- monoclinic HfO2 [P21/c], W at an interstitial site, charge +1, spin 1/2, about C1 symmetry, nucleus: Hf with 7 O at 2.07 to 2.31 Å and 1 W at 2.59 Å, 2.59 Å from the atom with the most spin: PBEsol on HSE06 geometries (remark: hardly checked against measurements for such a metal; the isotropic part lacks core polarization) isotropic ¹⁷⁷Hf hyperfine coupling a 3.53 MHz, axial ¹⁷⁷Hf hyperfine coupling b (A∥ = a + 2b) 1.32 MHz